{"formula": "4H-silicon carbide", "case": "Cd_Si, 4H polytype, charge 0, spin 1, on the hexagonal site of Si, about Cs symmetry, nucleus: Si with 4 C at 1.83 to 1.90 Å, 1.83 Å from the atom with the most spin, mean of 2 alike", "xc": "r2SCAN on HSE06 geometries", "net spin on the atom (in its Voronoi cell) [electrons]": -0.001}
{"formula": "monoclinic hafnium dioxide", "case": "F_O-Lu_Hf associate, charge -1, spin 1/2, on the O site with 3 Hf at a mean 2.08 Å, about C1 symmetry, nucleus: F with 2 Hf at 2.16 to 2.22 Å, 1 Lu at 2.23 Å and 1 O at 2.48 Å, part of the defect, 2.16 Å from the atom with the most spin", "xc": "r2SCAN on HSE06 geometries", "net spin on the atom (in its Voronoi cell) [electrons]": 0.009}
{"formula": "m-zirconium oxide", "case": "Cl_O-Nb_Zr associate, charge -1, spin 1/2, on the O site with 3 Zr at a mean 2.09 Å, about C1 symmetry, nucleus: Zr with 7 O at 2.06 to 2.30 Å, 3.4 Å from the atom with the most spin", "xc": "r2SCAN on HSE06 geometries", "net spin on the atom (in its Voronoi cell) [electrons]": 0.002}
{"formula": "A-lanthanum(III) oxide", "case": "Hf_La-O_i associate, charge +2, spin 1/2, about C1 symmetry, nucleus: La with 7 O at 2.32 to 2.73 Å, 2.65 Å from the atom with the most spin", "xc": "PBEsol on HSE06 geometries", "net spin on the atom (in its Voronoi cell) [electrons]": 0.010}
{"formula": "beta-silicon nitride", "sg": "#176", "case": "Os_Si, charge +2, spin 1, about Cs symmetry, nucleus: Os with 4 N at 1.81 to 1.89 Å, part of the defect and with the most spin", "xc": "r2SCAN on HSE06 geometries", "remark": "the ground state is unsure", "net spin on the atom (in its Voronoi cell) [electrons]": 0.987}
{"formula": "cassiterite (stannic oxide)", "case": "In_Sn-Nb_Sn associate, charge +1, spin 1/2, about Cs symmetry, nucleus: Sn with 6 O at 2.01 to 2.18 Å, 2.18 Å from the atom with the most spin", "xc": "PBEsol on HSE06 geometries", "net spin on the atom (in its Voronoi cell) [electrons]": -0.005}
{"formula": "ordered Hf0.5Zr0.5O2", "sg": "#7", "case": "Cr_Hf, polar orthorhombic phase, Hf and Zr in alternate (001) planes, charge -2, spin 2, about C1 symmetry, nucleus: Cr with 5 O at 2.05 to 2.28 Å, part of the defect and with the most spin", "xc": "PBEsol on HSE06 geometries", "net spin on the atom (in its Voronoi cell) [electrons]": 3.603}
{"formula": "corundum (aluminium oxide)", "case": "C_Al-Ca_Al associate, charge +1, spin 1/2, about C1 symmetry, nucleus: C with 3 O at 1.28 to 1.30 Å, part of the defect, 2.71 Å from the atom with the most spin", "xc": "r2SCAN on HSE06 geometries", "remark": "a lower, rearranged state exists", "net spin on the atom (in its Voronoi cell) [electrons]": 0.000}
{"formula": "diamond-cubic germanium", "case": "Co_Ge, at the measured lattice, charge 0, spin 1/2, about C3v symmetry, nucleus: Ge with 4 Ge at 2.45 Å, 6.18 Å from the atom with the most spin, mean of 3 alike", "xc": "DD-PBE0 on HSE06 geometries", "remark": "may be spin-contaminated", "net spin on the atom (in its Voronoi cell) [electrons]": 0.003}
{"formula": "zinc-blende InP", "sg": "F-43m", "case": "Sn on In's site next to a vacancy of P, charge +1, spin 1/2, about Cs symmetry, nucleus: In with 4 P at 2.55 to 2.57 Å, 7.27 Å from the atom with the most spin, mean of 2 alike", "xc": "DD-PBE0 on HSE06 geometries", "remark": "this charge is never the stable one", "net spin on the atom (in its Voronoi cell) [electrons]": 0.012}
{"formula": "silicon-I", "case": "Se_Si-H_i associate, charge 0, spin 1/2, about C3v symmetry, nucleus: Si with 3 Si at 2.34 to 2.35 Å and 1 Se at 2.45 Å, with the most spin, mean of 3 alike", "xc": "DFT-HSE06", "remark": "the cell is far too small for this state", "net spin on the atom (in its Voronoi cell) [electrons]": 0.083, "net s spin on the atom (in its PAW sphere) [electrons]": 0.003, "net p spin on the atom (in its PAW sphere) [electrons]": 0.025, "net d spin on the atom (in its PAW sphere) [electrons]": 0.001}
{"formula": "wurtzite gallium(III) nitride", "case": "Ca_Ga-Si_Ga associate, charge +1, spin 1/2, about C1 symmetry, nucleus: Si with 4 N at 1.73 to 1.80 Å, part of the defect, 5.36 Å from the atom with the most spin", "xc": "r2SCAN on HSE06 geometries", "net spin on the atom (in its Voronoi cell) [electrons]": 0.000}
{"formula": "bixbyite indium sesquioxide", "sg": "#206", "case": "Ru_In, charge +1, spin 1, on the In site with 6 O at a mean 2.18 Å, about Ci symmetry, nucleus: Ru with 6 O at 1.97 to 2.05 Å, part of the defect and with the most spin", "xc": "DFT-HSE06", "net spin on the atom (in its Voronoi cell) [electrons]": 1.628, "net s spin on the atom (in its PAW sphere) [electrons]": 0.008, "net p spin on the atom (in its PAW sphere) [electrons]": 0.006, "net d spin on the atom (in its PAW sphere) [electrons]": 1.575, "net f spin on the atom (in its PAW sphere) [electrons]": 0.001}
{"formula": "zircon-type hafnium orthosilicate", "case": "Cu_Hf, charge -1, spin 1, about C2v symmetry, nucleus: Cu with 6 O at 1.99 to 2.18 Å, part of the defect and with the most spin", "xc": "PBEsol on HSE06 geometries", "net spin on the atom (in its Voronoi cell) [electrons]": 0.941}
{"formula": "zinc-blende Si0.5Ge0.5", "sg": "#216", "case": "W_i, an ordered alloy, charge +1, spin 1/2, about C3v symmetry, nucleus: Si with 4 Ge at 2.40 to 2.41 Å, 6.04 Å from the atom with the most spin, mean of 3 alike", "xc": "r2SCAN on HSE06 geometries", "remark": "sensitive to the k-mesh", "net spin on the atom (in its Voronoi cell) [electrons]": 0.009}
{"formula": "3C-gallium(III) phosphide", "case": "Te_P-Vac_Ga associate, charge -1, spin 1/2, about Cs symmetry, nucleus: Ga with 4 P at 2.33 to 2.39 Å, 5.88 Å from the atom with the most spin, mean of 2 alike", "xc": "DD-PBE0 on HSE06 geometries", "net spin on the atom (in its Voronoi cell) [electrons]": 0.010}
{"formula": "cubic yttrium(III) oxide", "case": "N_O-Vac_Y associate, charge -1, spin 1/2, on the Y site with 6 O at a mean 2.28 Å, about C1 symmetry, nucleus: Y with 5 O at 2.21 to 2.34 Å and 1 N at 2.55 Å, 2.55 Å from the atom with the most spin", "xc": "DFT-HSE06", "remark": "this charge is never the stable one", "net spin on the atom (in its Voronoi cell) [electrons]": 0.001, "net s spin on the atom (in its PAW sphere) [electrons]": -0.001, "net p spin on the atom (in its PAW sphere) [electrons]": -0.001, "net d spin on the atom (in its PAW sphere) [electrons]": 0.002, "net f spin on the atom (in its PAW sphere) [electrons]": 0.001}